Computed values

HSE06 gives Ga4Al2O7 (gallium aluminum oxide) in No. 36 a volume of 14.0 Å^3/atom.